Compound	Case	Theory	Remark	Rising-edge energy at 0.25 Mb in the O K-edge absorption spectrum [eV]	O K-edge absorption centroid position in the 528–548 eV window [eV]	Photon energy of the 1st of 3 absorption maxima at the oxygen K edge [eV]	Photon energy of O K-edge absorption peak 2 of 3 [eV]	Energy of the 3rd of 3 peaks in the O K-edge XAS spectrum [eV]
non-crystalline In-Ga oxide of metal composition In:Ga = 1:2	O atom (neighbours Ga at 1.83 Å (which has 4 O), Ga at 1.86 Å (4 O), Ga at 1.94 Å (3 O); 3.0 Å from the defect) at an O vacancy (charge 0; the missing O was bonded to 1 In and 2 Ga; nearest metals Ga at 1.6 Å, Ga at 1.7 Å, In at 2.2 Å, In at 3.3 Å and Ga at 3.5 Å), spectral broadening 1 eV, measured ZnO peak used as the energy calibration standard	LAK with a full core hole on r2SCAN geometries	such values missed their lab check; a learned potential made the glass	532.73	539.03	536.8	539.6	544.3